DFT results

* orthorhombic zinc gallium tin antimonide (ZnGaSnSb$_{3}$) (No. 44), (0 1 3) face: r2SCAN+rVV10 surface energy 0.62 J/m^2
* tetragonal yttrium nickel antimonide (Y$_{2}$NiSb$_{2}$) (No. 122), (1 0 1) face, spin polarisation off: r2SCAN+rVV10 surface energy 1.21 J/m^2
* Sm2O2(CO3) (Cmcm), (310) surface: r2SCAN surface energy 0.85 J/m^2
* triclinic CNS$_{2}$F$_{5}$ (No. 2), (1 3 1) face: r2SCAN+rVV10 surface energy 0.13 J/m^2
* double perovskite Ca$_{2}$FeTaO$_{6}$, (1 1 2) face: r2SCAN+U surface energy 1.37 J/m^2
* tetragonal Ta$_{5}$W$_{17}$SiSb (No. 107), (0 0 1) face: r2SCAN surface energy 0.41 J/m^2
* chalcopyrite BeSnP$_{2}$, (1 0 1) face: r2SCAN surface energy 0.97 J/m^2
* Li6TaSb17O48 (C2/m), (021) surface: r2SCAN surface energy 1.55 J/m^2
* Ni3Sn-type La$_{3}$Al, (11$\bar{2}$0) face: r2SCAN surface energy 0.89 J/m^2
* triclinic silver bismuth tantalum oxide (AgBi$_{11}$Ta$_{4}$O$_{28}$) (No. 1), (1 $\bar{1}$ 0) face: r2SCAN surface energy 0.65 J/m^2
* monoclinic zinc gallium tin antimonide (Zn$_{5}$Ga$_{16}$Sn$_{3}$Sb$_{24}$) (No. 3), (0 1 2) face: r2SCAN surface energy 0.62 J/m^2
* orthorhombic Zn$_{2}$PN$_{3}$ (No. 36), (1 0 0) face: r2SCAN surface energy 1.40 J/m^2
* tetragonal strontium palladium arsenide (SrPd$_{2}$As$_{2}$) (No. 139), (1 0 3) face: PBEsol surface energy 0.68 J/m^2
* Hf5TiC6 (P4/mmm), (110) surface: r2SCAN surface energy 1.80 J/m^2
* hexagonal AcCo$_{2}$Al$_{9}$ intermetallic (No. 191), (11$\bar{2}$1) face, spin polarisation off: r2SCAN surface energy 1.43 J/m^2
* trigonal Be$_{3}$AlAsTe$_{3}$ (No. 156), (11$\bar{2}$1) face: r2SCAN+rVV10 (remark: may be polar) surface energy 0.80 J/m^2